Within PBEsol, Mg2ZnHg7S6Se4 (C2) is found to have an atomic volume of 25.6 A^3/atom.

Within rev-vdW-DF2, monoclinic tin platinum sulfide SnPtS4 (C2/m, no. 12) is found to have an atomic volume of 20.9 A^3/atom.

cubic magnesium cadmium sulfide MgCd3S4 (P-43m, no. 215) was studied in PBEsol+D3(BJ), where its atomic volume equals 23.9 A^3/atom.

rhombohedral intermetallic Zr3Ta3Ir2 (R32, no. 155) was studied in BEEF-vdW, where its atomic volume equals 18.5 A^3/atom.

Within HSE06, trigonal intermetallic AgPdAl3 (P3m1, no. 156) is found to have an atomic volume of 16.8 A^3/atom.

cubic intermetallic Pd3PtIn4 (Im-3m, no. 229) was studied in r2SCAN-L, where its atomic volume equals 17.9 A^3/atom.

monoclinic potassium tin bromide K2SnBr4 (C2/m, no. 12) was studied in PBEsol, where its atomic volume equals 34.3 A^3/atom.

monoclinic Li2B2SeS3 (C2, no. 5) was studied in MACE-MPA-0 (machine-learned potential), where its atomic volume equals 15.6 A^3/atom.

Within HSE06, rhombohedral Pb3Mg2S4Se (R-3m, no. 166) is found to have an atomic volume of 23.4 A^3/atom.

Sr2MnBiO6 (C2/m) was studied in MACE-MPA-0 (machine-learned potential), where its atomic volume equals 13.8 A^3/atom.

monoclinic Ta2Na2Se3Te (Cm, no. 8) was studied in PBEsol, where its atomic volume equals 21.0 A^3/atom.

Within HSE06, Ba2SrCu3As3 (R32) is found to have an atomic volume of 24.5 A^3/atom.